Compound  Case  Method  Remark  Closest bonding distance of adsorbate Si to surface W [Å]  Closest bonding distance of adsorbate N to surface W [Å]  Closest bonding distance of adsorbate H to surface W [Å]  Largest-magnitude change in Si-H bond length on adsorption (signed) [Å]  Largest-magnitude change in Si-N bond length on adsorption (signed) [Å]
trisilylamine adsorbed on bare W(110)  undissociated, 0.88 molecules/nm²  r2SCAN+rVV10  partly dissociated, with a bond stretched by over 18%; at best metastable, as a reacted form is lower in r2SCAN+rVV10  2.52  2.26  1.82  0.285  0.094